LiEuAs2O7 (No. 1) by DFT-r2SCAN -> effective density of valence states at 300 K 2.5e+20 per cm³, distance to the next valence band of its spin 0.09 eV, distance to the valence top of the other spin 0.62 eV
Fe3CrV2(PO4)6 (No. 1) by r²SCAN+U -> effective density of valence states at 300 K 5.3e+20 per cm³, distance to the next valence band of its spin 0.01 eV, distance to the valence top of the other spin 0.33 eV
CeMg2H7 (No. 92) by DFT-r2SCAN -> effective density of valence states at 300 K 5.8e+20 per cm³, distance to the next valence band of its spin 0.00 eV, distance to the valence top of the other spin 2.00 eV
C10H14MnO12 (C2/c) by r²SCAN+U+rVV10 -> effective density of valence states at 300 K 6.4e+20 per cm³, distance to the next valence band of its spin 0.00 eV, distance to the valence top of the other spin 0.52 eV
HgTi2Br6 (No. 12) by r²SCAN+U+rVV10 -> effective density of valence states at 300 K 2.6e+19 per cm³, distance to the next valence band of its spin 0.21 eV, distance to the valence top of the other spin 0.05 eV
VOF2 (P1) by r²SCAN+U -> effective density of valence states at 300 K 4.9e+20 per cm³, distance to the next valence band of its spin 0.01 eV, distance to the valence top of the other spin 1.59 eV
Cs2CrCl4F2 (No. 12) by r²SCAN+U+rVV10 -> effective density of valence states at 300 K 2.3e+20 per cm³, distance to the next valence band of its spin 0.08 eV, distance to the valence top of the other spin 0.02 eV
Mn3Cr3O8 (C2/m) by r²SCAN+U -> effective density of valence states at 300 K 9.8e+19 per cm³, distance to the next valence band of its spin 0.70 eV, distance to the valence top of the other spin 0.33 eV